Calculated properties

[HSE] a-SiO2/a-InGaZnO4 stack, added Cl atom (bonded to 3 In at 2.57 to 2.67 Å; 1.5 Å into the amorphous InGaZnO4 from the interface) at an O vacancy with added Cl (charge +1; 1.5 Å into the amorphous InGaZnO4 from the interface) in a stack (remark: one small model of the interface): q_IAO(Cl) in the ground state = -0.21 e